compound; symmetry; system; theory; remark; result; experiment
cubic Y₂O₃; Ia3̄; temperature: 300; Boltzmann equation in PET-MAD, on a structure that the potential relaxed and DFT didn't; -; "relative weight of the four-phonon channel in the scattering of phonons that carry heat, from MLIP-based Boltzmann transport at room temperature 2.1 %; Λ_50 at room temperature (phonon BTE, MLIP) 119.2 nm; κ_lat (a axis, 300 K, MLIP-BTE) 12.32 W/(m K); lattice thermal conductivity along the b axis at room temperature from the Boltzmann transport equation with a machine-learning potential 12.32 W/(m K); κ_L along c at room temperature (MLIP-BTE) 12.32 W/(m K)"; thermal conductivity 14 W/(m K) (293 K), thermal conductivity 13.5 W/(m K) (approximate value)
cubic Sc₃Cu₃Sb₄; I4̄3d; temperature: 300, bands: hse06, carriers: holes, doping: 19; AMSET without the carriers' screening of phonons (r2SCAN's bands fitted to HSE06's, with spin-orbit coupling); -; "p-type Seebeck coefficient S (10¹⁹ cm⁻³, 300 K, AMSET) 368 μV/K; maximum p-type power factor at room temperature from AMSET 54.6 μW/(cm K²); AMSET best-axis power factor S²σ at optimal hole doping at room temperature 54.6 μW/(cm K²); best-to-worst-axis S²σ ratio at room temperature from AMSET, at the hole concentration that maximises the best-axis S²σ 1.0; dimensionless figure of merit at room temperature, optimized over hole concentration, for an assumed phonon thermal conductivity 0.87"; -
tetragonal MnF₄; I4₁md; -; r2SCAN+U; -; computed E_g^dir 2.35 eV; -
tetragonal Gd₂Mo₂O₇; I4₁/a; -; r2SCAN+U; -; "G 90 GPa; Young's modulus 234 GPa"; -
Ta3Os; Pm-3n; (111) surface; r2SCAN; -; surface formation energy 3.15 J m⁻²; -
LiCu3Re6Te3S8; R-3c; -; r2SCAN with the gap of HSE06, with independent particles; -; highest principal refractive index n_max (1310 nm) 3.19; -
orthorhombic Ca₅In₂Sb₂P₄; Pbam; -; r2SCAN; -; computed bandgap energy 0.16 eV; -
monoclinic OsAs₂P₂; P2₁/c; wavelength: 650, thickness: 1000, diameter: 20, bias: 1, gap: HSE06, bands: hse06; AMSET (on HSE06's bands); -; "electron mobility in the photodiode 382.6 cm²/Vs; photodiode hole mobility μ_h 173.9 cm²/Vs"; -
CoO(OH); Pnma; -; the Bethe-Salpeter equation (on r2SCAN's bands); -; "BSE binding energy of the lowest singlet exciton 1.153 eV; E(first bright exciton) − E(S_1) 844 meV; energy difference ΔE between the first non-dark singlet state and the lowest singlet state 65 meV; first bright exciton's total oscillator strength 0.47 per nm³; f_osc (first bright exciton, optimal polarization) 1.4 per nm³; energy of the lowest singlet exciton relative to the lowest triplet 666.9 meV"; -
trigonal NaPrCd₂S₄; P3̄m1; carriers: electrons; PBEsol, with the gap widened to HSE06's; 4f levels left out; "electronic part of the relative permittivity after widening the bandgap to that of HSE06 5.1; static relative permittivity ε_r with the bandgap opened to match HSE06 13.8"; -
T′-phase La₂CuO₄; -; temperature: 300, mass of: La, mass: 75.0; Boltzmann equation in the hybrid HSE06, with La's mass set to 75; -; "phonon ⟨Γ/ω⟩ at room temperature (HSE06, BTE, modified mass for one element) 2.40 %; κ_C/(κ_P + κ_C) at room temperature (phonon BTE, HSE06, mass substitution on one element) 4.19 %; four-phonon scattering fraction for heat-carrying phonons at room temperature (BTE, HSE06, one element's mass changed) 7.1 %; phonon mean free path at 50% cumulative lattice thermal conductivity at room temperature (BTE, HSE06, one element's mass changed) 18.6 nm"; -
trigonal InZrSe₃; P3̄m1; -; G0W0@r2SCAN; -; "G0W0 onset of fast impact ionisation for electrons 5.5 eV; computed E_g (G0W0, as used in the ionization rates) 1.27 eV; onset energy of fast impact ionization for holes (G0W0) 3.6 eV; electron lifetime τ(E_c + 15 eV) from G_0W_0 0.54 fs"; -